First-principles data

compound & system & theory & remark & result \\
\hline
SiO2(101) (α-cristobalite, 4.9 single silanols/nm²) & band of the O-H stretch of OH bonded to Hf (the highest in wavenumber of 3 such; one mode per cell) at the reacting site before the step Hf-O-H* + InMe3 → Hf-O-InMe2* + CH4 (earlier: HfCl4 binds at O-H and loses Cl as HCl, then H2O replaces the grafted group's Cl with OH, releasing HCl (three times)), in-plane cell area of 1.6 nm² & rev-vdW-DF2 & such values missed their lab check in r2SCAN+rVV10 & harmonic frequency ω 3804 cm⁻¹ \\
β-Si3N4(0001) with 6.0 NH2/nm² and 6.0 NH/nm² & band of the N-H stretch of hydrogen-bonded NH2 bonded to Si (the lower in wavenumber of 2 such; one mode per cell) at the reacting site before the step N-H* + N-Hf(NH2)3* → (N)2Hf(NH2)2* + NH3 (earlier: HfCl4 binds at N-H and loses Cl as HCl, then NH3 replaces the grafted group's Cl with NH2, releasing HCl (three times)), in-plane cell area of 1.5 nm² & r²SCAN+rVV10 & such values missed their lab check in r2SCAN+rVV10 & harmonic frequency ω 3229 cm⁻¹; harmonic wavenumber after deuteration (H → D) 2354 cm⁻¹ \\
pristine Mo(110) & band of the symmetric stretch of H bonded to Mo and Si (mixed with the antisymmetric stretch of H bonded to Mo and Si; 2 modes per cell) at the reacting site before the step SiH2Cl* → SiH2* + Cl* (earlier: SiH2Cl2 dissociates at its bond to Cl), in-plane cell area of 1.1 nm² & PBEsol & such values missed their lab check in r2SCAN+rVV10 & intensity-weighted ⟨ν̃_harm⟩ 1538 cm⁻¹ \\
bare Ru(0001) & band of the antisymmetric W-C stretch of C bonded to O and W (one mode per cell) at the reacting site after the step W(CO)6 → W(CO)5* + CO*, 1.0 nm² cell & r²SCAN+rVV10 & such values missed their lab check in r2SCAN+rVV10; the product may have lower forms & harmonic frequency ω 420 cm⁻¹ \\
HfO2(-111) (monoclinic, hydroxylated, terminal OH 2.3/nm², bridging OH 2.3/nm²) & band of the antisymmetric Hf-O stretch of O bonded to four Hf (mixed with the symmetric Hf-O stretch of OH bonded to two Hf; Hf-O stretch of O bonded to C and Hf; one mode per cell) at the reacting site after the step O-H* + Hf(OMe)4 → O-Hf(OMe)3* + MeOH, in-plane cell area of 1.3 nm² & r²SCAN+rVV10 & such values missed their lab check in r2SCAN+rVV10; the product may have lower forms; less sure, as it couples to atoms that were held & harmonic frequency ω 469 cm⁻¹; harmonic wavenumber after deuteration (H → D) 452 cm⁻¹ \\